First-principles data

| formula | symmetry | method | remark | ΔH_mix relative to ScTaGa (P4/nmm) and HfTaGa (P4/nmm) [meV atom⁻¹] |
|---|---|---|---|---|
| HfScTa2Ga2 | Imma | optB88-vdW | doubtful: it includes the strain energy of another functional's geometry | 13.40 |